First-principles data

1. [MoO(OH)3(H2O)](aq) + C4H6O6(aq) = [MoO(C4H4O6)(OH)(H2O)2](aq) + H2O, ligand, in any protonation state: L-tartrate: LC-ωPBE-D3(BJ)/SMD//B3LYP-D4 with no outer waters (remark: not checked against measurements, and ωB97M-V/SMD's mean absolute error on binding constants is 9.3 log units) log10 of the equilibrium constant at 25 °C 4.1